Simulation summary

We ran LAK on MnFePdNi5 [Amm2] and found that its magnetization M is 1.37 μB per atom.